Calculated properties

| Compound | System | Functional | Remark | Result |
|---|---|---|---|---|
| an isolated pair of neutral B and Pd atoms | lowest electronic state found, relative to the separate atoms | scalar-relativistic LDA | not checked against measurements | E_int at R = 0.4 Å 897.6 eV; E_int at R = 0.45 Å 649.5 eV; E_int at R = 0.5 Å 482.3 eV; E_int at R = 0.6 Å 278.4 eV; E_int at R = 0.7 Å 161.1 eV; E_int at R = 0.8 Å 90.10 eV |
| CsCl-type RhAl(110) / about 10 Å of melt-quenched TaN / CsCl-type RhAl(110) junction | the lowest in energy of 3 small samples, listed from the bottom up, close-packed rows parallel | LAK + Landauer transport | the same calculation in r2SCAN missed its lab check on sharp joins of pure metals; a learned potential made the glass | specific resistance 11.4 fΩ m²; mean electron reflectance 82.2 %; Landauer conductance divided by cross-sectional area 0.07210 ×10¹⁵ S/m² |
| amorphous SiO2 with 4.1 OH per nm², carrying the product of O-H* + Mo(NtBu)2(NMe2)2 → O-Mo(NtBu)2(NMe2)* + HNMe2 | reaction Mo(NtBu)2(NMe2)* + H2 → MoH(NtBu)(NHtBu)(NMe2)*, 1.45 nm² cell, gas at 10 Pa | transition-state theory on ωB97M-V//r2SCAN+rVV10 | not checked against measurements; one patch of a glass that a learned potential made; the product can fall back, so it assumes a further step that takes 1 s; the slab has a lower form; with estimated vibrations | log10 of the net rate per site in s⁻¹ at 150 °C, ignoring competing reactions -17.0; log10 of the net rate per site in s⁻¹ at 250 °C, ignoring competing reactions -14.6; log10 of the net rate per site in s⁻¹ at 350 °C, ignoring competing reactions -14.1; log10 of the net rate per site in s⁻¹ at 450 °C, ignoring competing reactions -13.7 |
| glassy InGaZnO₄ | O atom (bonded to 3 In and 1 Zn; 2.39 Å from the defect) at interstitial H (charge -1; as H on metal; nearest metals Ga at 1.6 Å, In at 2.5 Å, In at 2.8 Å, In at 3.1 Å and Ga at 3.2 Å) | r2SCAN | such values missed their lab check; a learned potential made the glass; usually not the lowest form at this charge | C_Q(¹⁷O) -2.69 MHz; asymmetry parameter η of the electric field gradient tensor 0.51 |
| perovskite-structured SmScO₃ | stress-free, space group Pnma, pseudocubic axes a ≤ b ≤ c, single domain at 0 K and fixed strain | PBEsol | - | a-axis static dielectric constant 26.3; static dielectric constant along b 24.6; static permittivity ε_c 24.6 |
| glassy In₂O₃ | In atom (bonded to 6 O; 3.99 Å from the defect) at interstitial H (charge -1; as a hydroxyl; nearest metals In at 2.6 Å, In at 2.7 Å, In at 2.8 Å, In at 2.9 Å and In at 3.0 Å) | LAK on r2SCAN geometries | such values missed their lab check, which had only other elements; a learned potential made the glass; metals trap two of the electrons, and in HSE06 such forms are almost never as stable as charge +1; includes a lasting rearrangement of the glass | ¹¹⁵In NQCC (C_Q) -188 MHz |
| F on O's site in amorphous In-Ga-Zn oxide (In:Ga:Zn = 1:2:1) | charge -1, as a fluoride ion, with two electrons trapped near it, with F bonded to Ga at 2.01 Å, Ga at 2.17 Å, Zn at 2.49 Å | r2SCAN | a learned potential made the glass; in a larger cell the conduction band may take its electrons | ω_max of the defect (harmonic, host fixed) 305 cm-1; Bader effective charge of that F -0.82 e |
| amorphous In-Ga-Zn oxide (In:Ga:Zn = 1:3:2) | O atom (bonded to 2 Ga and 1 Zn; to 1 In, 1 Ga and 1 Zn without the defect; 3.68 Å from the defect) at interstitial H (charge -1; as a hydroxyl; nearest metals Ga at 2.4 Å, Ga at 2.4 Å, In at 2.6 Å, In at 2.6 Å and Ga at 3.0 Å) | LAK on r2SCAN geometries | such values missed their lab check; a learned potential made the glass; it may ionize in a larger cell; metals trap two of the electrons, and in HSE06 such forms are almost never as stable as charge +1; the sign means little, as η is near 1 | C_Q(¹⁷O) -5.43 MHz |